Relaxed structures from a DFT study of SiHCl3 adsorbed on bare InP(110)

They can include metastable forms and reference structures, such as a clean host or a free molecule. Learned potentials proposed many of the starting structures, and made any amorphous part.

A slab (Cl3HIn30P30Si), relaxed in r2SCAN+rVV10 with the first 24 atoms held:
65
Lattice="12.4857 0 0 0 11.7716 0 0 0 30" pbc="T T F"
P 2.082 1.655 5
P 6.243 1.657 5.001
P 10.404 1.655 5
P 2.081 7.543 5.002
P 6.243 7.545 5.001
P 10.405 7.543 5.002
In 0 0.414 5.651
In 4.163 0.413 5.651
In 8.323 0.413 5.651
In 0 6.3 5.651
In 4.162 6.301 5.651
In 8.323 6.301 5.651
In 2.083 2.927 7.23
In 6.243 2.928 7.231
In 10.403 2.927 7.23
In 2.08 8.813 7.234
In 6.243 8.815 7.232
In 10.406 8.813 7.234
P 0 4.403 7.308
P 4.162 4.407 7.311
P 8.323 4.407 7.311
P 0 10.293 7.313
P 4.161 10.292 7.313
P 8.325 10.292 7.313
In 0.002 0.007 9.394
In 4.16 0.006 9.394
In 8.324 0.005 9.393
P 2.081 1.506 9.384
P 6.244 1.502 9.387
P 10.404 1.502 9.387
In 4.166 5.906 9.383
In 8.323 5.898 9.39
In 12.482 5.902 9.38
P 2.08 7.398 9.397
P 6.245 7.402 9.394
P 10.403 7.401 9.395
P 4.173 4.399 11.444
P 12.475 4.398 11.443
In 2.081 2.941 11.528
In 6.247 2.914 11.547
In 10.401 2.914 11.546
P 8.324 4.4 11.463
P 0.006 10.302 11.48
P 4.156 10.302 11.48
P 8.324 10.292 11.479
In 2.081 8.816 11.561
In 6.237 8.822 11.554
In 10.411 8.822 11.554
In 8.324 0.417 13.14
In 4.182 6.273 13.113
In 8.324 6.294 13.119
In 12.466 6.272 13.112
In 0.02 0.42 13.158
In 4.142 0.42 13.158
P 2.081 1.713 13.761
P 6.241 1.657 13.784
P 10.407 1.658 13.784
P 2.081 7.476 13.761
P 6.244 7.533 13.78
P 10.404 7.533 13.78
Cl 0.369 10.224 15.535
Cl 3.799 10.223 15.536
Si 2.084 9.887 16.604
H 2.083 8.496 17.057
Cl 2.084 11.155 18.183

A slab (Cl3HIn30P30Si), relaxed in r2SCAN+rVV10 with the first 24 atoms held:
65
Lattice="12.4857 0 0 0 11.7716 0 0 0 30" pbc="T T F"
P 2.082 1.655 5
P 6.243 1.657 5.001
P 10.404 1.655 5
P 2.081 7.543 5.002
P 6.243 7.545 5.001
P 10.405 7.543 5.002
In 0 0.414 5.651
In 4.163 0.413 5.651
In 8.323 0.413 5.651
In 0 6.3 5.651
In 4.162 6.301 5.651
In 8.323 6.301 5.651
In 2.083 2.927 7.23
In 6.243 2.928 7.231
In 10.403 2.927 7.23
In 2.08 8.813 7.234
In 6.243 8.815 7.232
In 10.406 8.813 7.234
P 0 4.403 7.308
P 4.162 4.407 7.311
P 8.323 4.407 7.311
P 0 10.293 7.313
P 4.161 10.292 7.313
P 8.325 10.292 7.313
P 2.086 7.348 9.349
In 4.163 0.031 9.386
In 8.32 0.003 9.396
In 12.477 0.037 9.377
P 2.077 1.529 9.406
P 6.25 1.514 9.39
P 10.39 1.519 9.393
In 4.19 5.877 9.408
In 8.32 5.873 9.408
In 12.47 5.879 9.392
P 6.25 7.387 9.385
P 10.398 7.378 9.391
In 2.089 8.897 11.36
P 12.463 10.293 11.423
P 0.006 4.383 11.478
P 4.175 4.428 11.478
P 8.323 4.399 11.504
In 10.385 8.817 11.528
P 4.18 10.317 11.471
P 8.297 10.269 11.462
In 2.125 2.918 11.602
In 6.229 2.914 11.562
In 10.401 2.894 11.581
In 6.214 8.767 11.556
In 8.327 0.385 13.131
In 12.266 6.233 13.14
In 0.035 0.331 13.182
In 4.169 0.428 13.173
In 8.266 6.3 13.163
P 2.087 7.317 13.417
In 4.368 5.939 13.517
P 2.075 1.64 13.812
P 6.268 1.646 13.796
P 10.424 1.596 13.789
P 6.237 7.594 13.817
P 10.328 7.591 13.814
H 3.198 9.83 14.781
Si 2.16 8.805 15.047
Cl 0.383 9.878 15.259
Cl 4.023 4.549 15.413
Cl 2.543 7.944 16.843
